First-principles data

vdW-DF-C09 gives a neutral Rh vacancy in RhNiZn2 (Fm-3m) (32-atom cell) a D(E) averaged from about 0.4 eV below to about 0.4 eV above EF of 0.393 states/eV per atom.

GGA-PBEsol gives a Pt-for-Cr substitution (Pt_Cr) (6-fold site) in C14 TiCr2 (1 in 24) a D(E) averaged from about 0.4 eV below to about 0.4 eV above EF of 0.813 states/eV per atom.

GGA-PBEsol gives monoclinic Ta3NbCo2Si4 (C2, #5) (remark: doubtful: it relaxed to a cell whose proportions differ from the given one's by over 8%) a D(E) averaged from about 0.4 eV below to about 0.4 eV above EF of 0.580 states/eV per atom, a Hill shear modulus of 140.8 GPa, a VRH Young's modulus of 351.9 GPa, a highest phonon frequency at q = 0 for the cell used in the calculation of 500.4 cm⁻¹, an alloy formation enthalpy from the Immm parent compounds Nb2CoSi2 and Ta2CoSi2 of -1.111 meV atom⁻¹ and a polycrystalline Poisson's ratio ν (Hill average) of 0.249.

HSE predicts that a neutral missing Pt atom (v_Pt) in tetragonal TiCoPtAl (I-4m2, #119) (32-atom cell) has a D(E) averaged from about 0.4 eV below to about 0.4 eV above EF of 0.254 states/eV per atom.

SOGGA gives a neutral B interstitial in PdAu3Cu2In3 (P-62m) (27-atom cell) a D(E) averaged from about 0.4 eV below to about 0.4 eV above EF of 0.288 states/eV per atom.

HSE gives a neutral missing Mo atom (v_Mo) (site 2 of 2) in monoclinic Hf2Mo4CN5 (C2, #5) (36-atom cell) a D(E) averaged from about 0.4 eV below to about 0.4 eV above EF of 0.251 states/eV per atom.

r²SCAN predicts that orthorhombic TiWPt2Al4 (Pmm2, #25) has a D(E) averaged from about 0.4 eV below to about 0.4 eV above EF of 0.495 states/eV per atom.

GGA-PBEsol gives a neutral Ta antisite on the vanadium site (Ta_V) in rhombohedral Ta2V3Mo (R-3m, #166) (24-atom cell) a D(E) averaged from about 0.4 eV below to about 0.4 eV above EF of 0.704 states/eV per atom.

r²SCAN gives a Zn-for-Cu substitution (Zn_Cu) in rhombohedral BaNiCu2 (R-3m, #166) (1 in 16) a D(E) averaged from about 0.4 eV below to about 0.4 eV above EF of 0.604 states/eV per atom.

LAK predicts that Sn5C3Ge2 (P3m1) has a D(E) averaged from about 0.4 eV below to about 0.4 eV above EF of 0.158 states/eV per atom.

GGA-PBEsol predicts that a neutral Mo antisite on the Hf site (Mo_Hf) in monoclinic HfTiMoSi6 (P2, #3) (36-atom cell) has a D(E) averaged from about 0.4 eV below to about 0.4 eV above EF of 0.307 states/eV per atom.

rMS-RPBEl gives L12 TaIr3 a D(E) averaged from about 0.4 eV below to about 0.4 eV above EF of 0.397 states/eV per atom.